| crystal | system | method | remark | result |
|---|---|---|---|---|
| one HF molecule on a free-standing h-BN monolayer with a four-atom, N-centred triangular pore, each of the 6 pore-edge atoms saturated by one H | - | rev-vdW-DF2 on r²SCAN+rVV10 geometries | r2SCAN+rVV10 missed its lab check on the few such cases measured | adsorption energy at the physisorption minimum (negative for binding) -0.350 eV |
| hydrogen-covered GaN(0001̄) | reaction GaH(g) → GaH* (adsorption of a growth species), H coverage of 3/4 monolayer, surface supercell of 1.05 nm² | HSE06-D3(BJ)//r²SCAN+rVV10 | not checked against measurements | energy of the adsorbed system relative to the separated surface and adsorbate -1.64 eV |
| clean Si(111)-2×2 with adatoms | reaction Sb2(g) → Sb2* (adsorption of a growth species), 1.54 nm² cell | HSE06-D3(BJ)//r²SCAN+rVV10 | not checked against measurements; a bond of the slab itself opens | energy of the adsorbed system relative to the separated surface and adsorbate -4.41 eV |
| atomic silicon on the (111) surface of ferromagnetic nickel | Si coverage 2.1 atoms/nm², lowest-energy site | RPBE on rescaled rev-vdW-DF2 geometries | the same calculation in rev-vdW-DF2 missed its lab check on pure metals | ΔE_ads(Si) with respect to solid Si, exothermic negative -0.45 eV |
| one HF molecule on free-standing graphene with a six-atom pore (one ring) | - | rev-vdW-DF2 on r²SCAN+rVV10 geometries | r2SCAN+rVV10 missed its lab check on the few such cases measured; the molecule can also react with the sheet | adsorption energy at the physisorption minimum (negative for binding) -0.238 eV |
| atomic P on the Si-terminated hexagonal MoSi2(10-11) surface | P coverage 1.4 atoms/nm², lowest-energy site | BEEF-vdW on rescaled rev-vdW-DF2 geometries | the same calculation in rev-vdW-DF2 missed its lab check on pure metals | binding energy of P to the surface with respect to gaseous PH₃ minus 3/2 H₂ (negative when exothermic) -1.29 eV |
| unpassivated clean InP(110) surface | reaction Sb2(g) → Sb2* (adsorption of a growth species), periodic surface cell, 1.47 nm² | RPBE//r²SCAN+rVV10 | not checked against measurements | energy of the adsorbed system relative to the separated surface and adsorbate -0.92 eV |
| one CO molecule on free-standing monolayer 1H-MoS₂, one-ring hole (three Mo plus three S columns) | - | rev-vdW-DF2 on r²SCAN+rVV10 geometries | r2SCAN+rVV10 missed its lab check on the few such cases measured; the empty sheet may be in a higher spin state; the molecule can also react with the sheet | adsorption energy at the physisorption minimum (negative for binding) -0.103 eV |
| one Ne atom on free-standing monolayer 1H-MoS2 with a vacancy of one Mo and all its six S neighbours | - | RPBE-D3(0) on r²SCAN+rVV10 geometries | r2SCAN+rVV10 missed its lab check on the few such cases measured | adsorption energy at the physisorption minimum (negative for binding) -0.058 eV |
| unpassivated clean AlSb(110) surface | reaction GaCH3(g) → GaCH3* (adsorption of a growth species), periodic surface cell, 1.61 nm² | ωB97M-V//r²SCAN+rVV10 | not checked against measurements | energy of the adsorbed system relative to the separated surface and adsorbate -1.53 eV |
| atomic P adsorbate on the Si-terminated PtSi (011) facet | with b < a < c, P loading of 1.3 atoms/nm², in its most stable site | BEEF-vdW on rescaled rev-vdW-DF2 geometries | the same calculation in rev-vdW-DF2 missed its lab check on pure metals | binding energy of P to the surface with respect to gaseous PH₃ minus 3/2 H₂ (negative when exothermic) -0.23 eV |
| atomic N on the Ti(0001) surface | 1.9 N atoms/nm², most stable site | BEEF-vdW on rescaled rev-vdW-DF2 geometries | the same calculation in rev-vdW-DF2 missed its lab check on pure metals; magnetic, but relaxed without spin | binding energy of N to the surface with respect to gaseous NH₃ minus 3/2 H₂ (negative when exothermic) -1.96 eV |